formula & symmetry & functional & result \\
\hline
MgHg3S4 & P-43m & r²SCAN+rVV10 shifted to the HSE06 gap & static index of refraction (electronic only) 2.57; ε∞ 6.63; RI at 589 nm 2.74; direct absorption onset at α = 1 μm⁻¹ 1.38 eV; calculated optical absorption onset relative to Eg 0.02 eV; direct absorption onset at α = 10 μm⁻¹ 2.59 eV \\
Cs2Y2NpS6 & C2/m, no. 12 & r²SCAN+rVV10 shifted to the HSE06 gap & static index of refraction (electronic only) 2.07; ε∞ 4.29; RI at 589 nm 2.15; double refraction at long wavelengths 0.117; refractive-index anisotropy at 589 nm 0.144; Abbe number 18 \\
NaAtBr2 & R-3m, no. 166 & r²SCAN+rVV10 shifted to the HSE06 gap & static index of refraction (electronic only) 1.99; ε∞ 3.95; RI at 589 nm 2.11; double refraction at long wavelengths 0.788; refractive-index anisotropy at 589 nm 0.984; direct absorption onset at α = 1 μm⁻¹ 2.80 eV \\
HgScCl3 & R-3 & r²SCAN+rVV10 shifted to the HSE06 gap & static index of refraction (electronic only) 1.96; ε∞ 3.85; RI at 589 nm 2.09; double refraction at long wavelengths 0.051; refractive-index anisotropy at 589 nm 0.059; direct absorption onset at α = 1 μm⁻¹ 2.23 eV \\
Ca3PI3 & I4_132, no. 214 & r²SCAN+rVV10 shifted to the HSE06 gap & static index of refraction (electronic only) 2.17; ε∞ 4.72; RI at 589 nm 2.30; Abbe number 11; direct absorption onset at α = 1 μm⁻¹ 3.10 eV; calculated optical absorption onset relative to Eg 0.20 eV \\
C8H16Cl2O4Pu & P-1 & r²SCAN+rVV10 shifted to the HSE06 gap & static index of refraction (electronic only) 1.69; ε∞ 2.87; RI at 589 nm 1.75; double refraction at long wavelengths 0.058; refractive-index anisotropy at 589 nm 0.074; direct absorption onset at α = 1 μm⁻¹ 2.75 eV \\
Na3Tl3MnBr8 & R-3m & r²SCAN+U+rVV10 shifted to the HSE06 gap & static index of refraction (electronic only) 1.92; ε∞ 3.70; RI at 589 nm 1.99; double refraction at long wavelengths 0.093; refractive-index anisotropy at 589 nm 0.110; Abbe number 21 \\
Sr5SiSb2 & Pnma, no. 62 & r²SCAN+rVV10 shifted to the HSE06 gap & static index of refraction (electronic only) 3.20; ε∞ 10.2; RI at 589 nm 3.90; double refraction at long wavelengths 0.141; refractive-index anisotropy at 589 nm 0.503; direct absorption onset at α = 1 μm⁻¹ 1.12 eV \\
Li3Tl3MgCl8 & R-3m, no. 166 & r²SCAN+rVV10 shifted to the HSE06 gap & static index of refraction (electronic only) 1.93; ε∞ 3.71; RI at 589 nm 1.99; double refraction at long wavelengths 0.087; refractive-index anisotropy at 589 nm 0.093; Abbe number 21 \\
DyMnO3 & Pnma & r²SCAN+U shifted to the HSE06 gap & static index of refraction (electronic only) 2.23; ε∞ 4.99; RI at 589 nm 2.38; double refraction at long wavelengths 0.131; refractive-index anisotropy at 589 nm 0.216; direct absorption onset at α = 1 μm⁻¹ 2.69 eV \\
Cs3Ce3ThSe8 & R-3m, no. 166 & r²SCAN+rVV10 shifted to the HSE06 gap & static index of refraction (electronic only) 2.05; ε∞ 4.19; RI at 589 nm 2.11; double refraction at long wavelengths 0.104; refractive-index anisotropy at 589 nm 0.122; Abbe number 22 \\
Rb3As2Cl9 & P-3m1 & r²SCAN+rVV10 shifted to the HSE06 gap & static index of refraction (electronic only) 2.04; ε∞ 4.17; RI at 589 nm 2.17; double refraction at long wavelengths 0.006; refractive-index anisotropy at 589 nm 0.008; Abbe number 9.6 \\
Ca2RuH6 & Fm-3m, no. 225 & r²SCAN shifted to the HSE06 gap & static index of refraction (electronic only) 2.07; ε∞ 4.29; RI at 589 nm 2.13; Abbe number 27; direct absorption onset at α = 1 μm⁻¹ 4.52 eV; calculated optical absorption onset relative to Eg 0.62 eV \\
arsenic(III) chloride (AsCl3) & P2_12_12_1, no. 19 & r²SCAN+rVV10 shifted to the HSE06 gap & static index of refraction (electronic only) 1.89; ε∞ 3.59; RI at 589 nm 1.94; double refraction at long wavelengths 0.137; refractive-index anisotropy at 589 nm 0.152; Abbe number 27 \\
C6H6O7 & P212121 & r²SCAN+rVV10 shifted to the HSE06 gap & static index of refraction (electronic only) 1.60; ε∞ 2.55; RI at 589 nm 1.61; double refraction at long wavelengths 0.150; refractive-index anisotropy at 589 nm 0.158; Abbe number 62 \\
Ge7Si9 & P1 & r²SCAN shifted to the HSE06 gap & static index of refraction (electronic only) 3.50; ε∞ 12.3; RI at 589 nm 4.10; double refraction at long wavelengths 0.003; refractive-index anisotropy at 589 nm 0.016; direct absorption onset at α = 1 μm⁻¹ 2.18 eV \\